We ran sX-LDA on the (100) BeSSe₂Zn₂ surface (space group Imm2, orthorhombic) (thickness t = 7.6 Å) and found that its VBM depth below vacuum is 6.52 eV.

When the (11-20) surface of Cs3F2Cl (space group P-3m1) (11.0 Å film) is calculated with r2SCAN+D4, the VBM depth below vacuum is 5.36 eV.

We ran DFT-LDA on the (001) CaLiSb surface (space group Pnma, orthorhombic) (thickness t = 16.4 Å) and found that its VBM depth below vacuum is 2.79 eV.

We ran r2SCAN+D3(BJ) on a 2D form of ZnTe (zinc telluride) (space group R3̄m, rhombohedral) (3 layers thick) and found that its VBM depth below vacuum is 5.26 eV. When ZnTe (F-43m) is measured, the ionisation energy is 5.79 eV.

When the (100) ordered Cd₀.₂Hg₀.₄Zn₀.₄Se surface (space group Imm2, orthorhombic) (thickness t = 6.2 Å) is calculated with vdW-DF2, the VBM depth below vacuum is 5.31 eV.

We ran AM05 on the (100) ordered TlBr₀.₈I₀.₂ surface (space group C2/m, monoclinic) (thickness t = 6.8 Å) and found that its VBM depth below vacuum is 5.27 eV.

When the (001) surface of clinopyroxene CaZnGe2O6 (space group C2/c) (7.9 Å film) is calculated with GGA-PBEsol, the VBM depth below vacuum is 6.59 eV.

We ran r2SCAN meta-GGA on the (001) BiGdO₄ surface (space group P2₁/c, monoclinic) (thickness t = 3.9 Å) and found that its VBM depth below vacuum is 6.55 eV.

We ran r2SCAN+rVV10 on the (010) Mg₂O₄Zr surface (space group C2/m, monoclinic) (thickness t = 8.3 Å) and found that its VBM depth below vacuum is 4.54 eV.

We ran r2SCAN+D4 on the (112̄0) ordered Ga₀.₅Al₀.₅As₀.₅Sb₀.₅ surface (space group R3m, rhombohedral) (thickness t = 4.2 Å) and found that its VBM depth below vacuum is 5.41 eV.

When a sheet of InAt3 (space group C2/m) (1 layer) is calculated with r2SCAN+D3(BJ), the VBM depth below vacuum is 6.04 eV.

We ran OFR2 on the (100) surface of PbSn2S2Se (space group Cmc21) (11.3 Å film) and found that its VBM depth below vacuum is 4.42 eV.

When a 2D form of In₂S₃Si (space group P1̄, triclinic) (2 layers thick) is calculated with rVV10, the VBM depth below vacuum is 5.01 eV.

We ran HSEsol on a 2D form of ISY and found that its VBM depth below vacuum is 7.34 eV.

We ran r2SCAN meta-GGA on a 2D form of ordered MoS₁.₂₅Se₀.₅Te₀.₂₅ (remark: doubtful) and found that its VBM depth below vacuum is 5.49 eV.

When a sheet of Sn2PtS6 (space group R-3) (1 layer) is calculated with r2SCAN+D3(BJ), the VBM depth below vacuum is 7.01 eV.

When the (110) surface of Al2CS (space group I-42d) (7.1 Å film) is calculated with HSE06 hybrid DFT, the VBM depth below vacuum is 5.71 eV.

We ran r2SCAN meta-GGA on the (010) LiC₂HO₂ surface (space group P1̄, triclinic) (thickness t = 4.7 Å) and found that its VBM depth below vacuum is 6.49 eV.

We ran HSEsol on a 2D form of CaI₆Sr₂ and found that its VBM depth below vacuum is 7.58 eV.

We ran r2SCAN+D3(BJ)+SOC on a 2D form of Hf₂PtSe₃Te₃ (space group Cm, monoclinic) (thickness 1 layer) (remark: doubtful: the cells may differ in a second way, such as a distortion that only some of them made, so their differences needn't come from the stated change) and found that its VBM depth below vacuum is 4.74 eV.

When the (112̄0) GeNaP surface (space group P6₃mc, hexagonal) (thickness t = 3.6 Å) is calculated with GGA-PBEsol, the VBM depth below vacuum is 3.68 eV.

When the (110) surface of Y3CuO6 (space group P-1) (5.8 Å film) is calculated with r2SCAN meta-GGA, the VBM depth below vacuum is 5.85 eV.

When the (010) As₃BiSe₆ surface (space group P2₁/m, monoclinic) (thickness t = 7.7 Å) is calculated with HSE06 hybrid DFT, the VBM depth below vacuum is 5.65 eV.

When a 2D form of ordered PtS₀.₅SeTe₀.₅ (space group P2₁, monoclinic) (4 layers thick) is calculated with mTASK (remark: doubtful), the VBM depth below vacuum is 5.67 eV.

When the (100) surface of Mg2CdZnO4 (space group I-42m) (7.1 Å film) is calculated with GGA-PBEsol, the VBM depth below vacuum is 6.09 eV.

When the (0001) surface plane of Sr₃As₂ (tristrontium diarsenide) (space group P3̄m1, trigonal) (thickness t = 6.7 Å) is calculated with r2SCAN meta-GGA, the VBM depth below vacuum is 2.85 eV.

When the (010) Ag₂HgS₃SnTe surface (space group Cm, monoclinic) (thickness t = 4.1 Å) is calculated with HSE06 hybrid DFT, the VBM depth below vacuum is 6.37 eV.

We ran HSEsol on a (001)-oriented film of CsNaS₂Zn (around 8 Å in thickness, indices relative to the ordered structure's axes, outermost S exchanged for Te) and found that its VBM depth below vacuum is 5.35 eV.

When the (010) surface of ZnGaSnSb3 (space group Imm2) (8.9 Å film) is calculated with HSE06 hybrid DFT, the VBM depth below vacuum is 4.82 eV.

When the (100) surface plane of CoTeO₃ (cobalt(II) tellurite) (space group Pnma, orthorhombic) (thickness t = 12.0 Å) is calculated with HISS (remark: not the ground state), the VBM depth below vacuum is 7.51 eV.

When the (010) surface of RbC (space group Pnma) (11.7 Å film) is calculated with r2SCAN meta-GGA, the VBM depth below vacuum is 3.16 eV.

We ran r2SCAN meta-GGA on the (100) GaN₄PZn₂ surface (space group I4̄, tetragonal) (thickness t = 6.7 Å) (remark: doubtful: the cell's symmetry or starting geometry may have kept it from a lower structure) and found that its VBM depth below vacuum is 6.16 eV.